Q: What does r2SCAN meta-GGA give for La3Pd8Ga3 (C2/m)?
A: The permittivity at 633 nm (ε1) is -3.7 and the permittivity at 633 nm (ε2) is 16.

Task: estimate the r2SCAN meta-GGA result for Ca3Ag3AsP2 (P-62m).
Answer: permittivity at 633 nm (ε1) 14 and permittivity at 633 nm (ε2) 5.5

Task: estimate the r2SCAN meta-GGA result for Co5Zn4 (I4/mmm).
Answer: permittivity at 633 nm (ε1) -6.5 and permittivity at 633 nm (ε2) 17

Task: estimate the r2SCAN meta-GGA result for Y2InSi2 (P4/mbm).
Answer: permittivity at 633 nm (ε1) 5.0 and permittivity at 633 nm (ε2) 25

Task: estimate the r2SCAN meta-GGA result for Heusler ScCu2Ga.
Answer: permittivity at 633 nm (ε1) -0.11 and permittivity at 633 nm (ε2) 17

Q: What does r²SCAN+rVV10 give for La3RhTe2 (I4/mmm)?
A: The permittivity at 633 nm (ε1) is 7.7 and the permittivity at 633 nm (ε2) is 4.5.

Q: What does r2SCAN meta-GGA give for TmIr3B2 (P6/mmm)?
A: The permittivity at 633 nm (ε1) is 8.6 and the permittivity at 633 nm (ε2) is 16.

Task: estimate the r2SCAN meta-GGA result for TiCrRhGa (F-43m).
Answer: permittivity at 633 nm (ε1) 15 and permittivity at 633 nm (ε2) 27